Calculated properties

1. gas-phase fragmentation AsH₂(CF₃)⁺ → AsH(CF₃)⁺ + H with rearrangement of the fragment ion: ωB97M-V//ωB97X-D3(BJ) (remark: not checked against measurements) 0 K dissociation energy 1.82 eV